crystal & symmetry & system & theory & result \\
\hline
CuPF$_{4}$ & Cmmm & at a pressure of 12 GPa & PBEsol & mean density of states in a window of roughly ±0.2 eV centred on E$_{F}$ 0.427 states/eV per atom; spin polarization near the Fermi level -66.79 %; largest atomic spin magnetic moment 0.206 μB \\
NbTi$_{3}$Si$_{2}$Ge$_{2}$ & Pmmm & +1% strain applied along the [001] axis & r2SCAN & mean density of states in a window of roughly ±0.2 eV centred on E$_{F}$ 0.550 states/eV per atom; strain-induced change in total energy 0.847 meV atom⁻¹; uniaxial stress σ (positive in tension) 1.462 GPa \\
WMo2Ni2 & C2/m & +1% uniaxial strain along [100] & PBE & mean density of states in a window of roughly ±0.2 eV centred on E$_{F}$ 0.717 states/eV per atom; strain-induced change in total energy 1.350 meV atom⁻¹; uniaxial stress σ (positive in tension) 3.021 GPa \\
InGa$_{2}$Sb$_{2}$As & P3m1 & - & PBEsol & mean density of states in a window of roughly ±0.2 eV centred on E$_{F}$ 0.084 states/eV per atom \\
Ir3Co7 & P3m1 & - & rev-vdW-DF2 & mean density of states in a window of roughly ±0.2 eV centred on E$_{F}$ 1.070 states/eV per atom; spin polarization near the Fermi level -22.47 %; largest atomic spin magnetic moment 1.645 μB \\
ZrTaSi$_{2}$ & Pmm2 & - & PBEsol & mean density of states in a window of roughly ±0.2 eV centred on E$_{F}$ 0.537 states/eV per atom; mean magnitude of the group velocity on the Fermi surface 5.664 10⁵ m/s \\
CaCdGe & P$\bar{6}$2m & keeping the CaCdSn lattice & AM05 & mean density of states in a window of roughly ±0.2 eV centred on E$_{F}$ 0.158 states/eV per atom \\
MoReS$_{4}$ & P$\bar{6}$m2 & at a pressure of 2 GPa & PBE+D3(BJ) & mean density of states in a window of roughly ±0.2 eV centred on E$_{F}$ 0.513 states/eV per atom \\